First-principles data

* gas-phase dissociation W(CO)5(NCMe) → W(CO)4(NCMe) + CO, NCMe: acetonitrile: B2GP-PLYP-D3(BJ)//ωB97X-D3(BJ) (remark: not checked against measurements) bond dissociation energy at 0 K 1.91 eV
* gas-phase dissociation GeMe2Br → GeMeBr + CH3: ωB97M-V//ωB97X-D3(BJ) (remark: not checked against measurements) bond dissociation energy at 0 K 1.68 eV
* dissociation of BrO2 into BrO and O in the gas phase: B2GP-PLYP-D3(BJ)//ωB97X-D3(BJ) (remark: not checked against measurements) bond dissociation energy at 0 K 2.14 eV
* RuH2(CO)(g) dissociating to RuH2(g) and CO(g): ωB97M-V//ωB97X-D3(BJ) (remark: not checked against measurements) bond dissociation energy at 0 K 2.19 eV
* the gas-phase dissociation PO2H → P(O)H + O: r2SCAN-D4//ωB97X-D3(BJ) (remark: not checked against measurements) bond dissociation energy at 0 K 6.00 eV
* gas-phase dissociation InHEt2 → InEt2 + H: PBE0-D3(BJ)//ωB97X-D3(BJ) (remark: not checked against measurements) bond dissociation energy at 0 K 2.84 eV
* dissociation of YCl3(OH2) into YCl2(OH2) and Cl in the gas phase: B2GP-PLYP-D3(BJ)//ωB97X-D3(BJ) (remark: not checked against measurements) bond dissociation energy at 0 K 5.61 eV
* the gas-phase dissociation NCl2 → NCl + Cl: ωB97M-V//ωB97X-D3(BJ) (remark: not checked against measurements) bond dissociation energy at 0 K 1.96 eV
* gas-phase dissociation GaBr3(NCMe) → GaBr3 + MeCN, NCMe: acetonitrile: PBE0-D3(BJ)//ωB97X-D3(BJ) (remark: not checked against measurements) bond dissociation energy at 0 K 0.83 eV
* CaF → Ca + F (gas phase): ωB97M-V//ωB97X-D3(BJ) (remark: not checked against measurements) bond dissociation energy at 0 K 5.35 eV
* the gas-phase dissociation AsHI → AsH + I: ωB97M-V//ωB97X-D3(BJ) (remark: not checked against measurements) bond dissociation energy at 0 K 1.97 eV
* the gas-phase dissociation AsH2Br → AsH2 + Br: r2SCAN-D4//ωB97X-D3(BJ) (remark: not checked against measurements) bond dissociation energy at 0 K 2.62 eV
* dissociation of InCl2(OCH2CF3) into InCl(OCH2CF3) and Cl in the gas phase: PBE0-D3(BJ)//ωB97X-D3(BJ) (remark: not checked against measurements) bond dissociation energy at 0 K 3.66 eV
* the gas-phase dissociation IrCp(C2H4) → IrCp + C2H4: PBE0-D3(BJ)//ωB97X-D3(BJ) (remark: not checked against measurements) bond dissociation energy at 0 K 3.02 eV
* dissociation of FeH(CO)4 into Fe(CO)4 and H in the gas phase: B2GP-PLYP-D3(BJ)//ωB97X-D3(BJ) (remark: not checked against measurements; a ground state's spin is unsure; spin-contaminated) bond dissociation energy at 0 K 3.09 eV
* the gas-phase dissociation BCl3(AsH3) → BCl2(AsH3) + Cl: r2SCAN-D4//ωB97X-D3(BJ) (remark: not checked against measurements) bond dissociation energy at 0 K 4.42 eV
* gas-phase dissociation nPrCHO → nPr + HCO, parent molecule: butanal: B2GP-PLYP-D3(BJ)//ωB97X-D3(BJ) (remark: not checked against measurements) bond dissociation energy at 0 K 3.43 eV
* gas-phase dissociation V(O)Me3 → VMe3 + O: ωB97M-V//ωB97X-D3(BJ) (remark: not checked against measurements; unsure, as CCSD(T) disagrees) bond dissociation energy at 0 K 6.26 eV
* the gas-phase dissociation SiH2Me → SiHMe + H: CCSD(T)//ωB97X-D3(BJ) (remark: not checked against measurements) bond dissociation energy at 0 K 2.86 eV
* gas-phase dissociation AsCl2(NEtMe) → AsCl2 + NEtMe: ωB97M-V//ωB97X-D3(BJ) (remark: not checked against measurements) bond dissociation energy at 0 K 2.53 eV
* gas-phase dissociation GeCl2(NEt2) → GeCl(NEt2) + Cl: B2GP-PLYP-D3(BJ)//ωB97X-D3(BJ) (remark: not checked against measurements) bond dissociation energy at 0 K 1.95 eV
* the gas-phase dissociation CrO2HEt → CrO2Et + H: ωB97M-V//ωB97X-D3(BJ) (remark: not checked against measurements; unsure, as CCSD(T) disagrees; the double hybrid and the other functionals disagree) bond dissociation energy at 0 K 2.06 eV
* In(SiH3)2(g) dissociating to In(SiH3)(g) and SiH3(g): r2SCAN-D4//ωB97X-D3(BJ) (remark: not checked against measurements) bond dissociation energy at 0 K 1.30 eV
* dissociation of Si2H5Cl into SiH2ClSiH2 and H in the gas phase, parent molecule: chlorodisilane: PBE0-D3(BJ)//ωB97X-D3(BJ) (remark: not checked against measurements) bond dissociation energy at 0 K 3.57 eV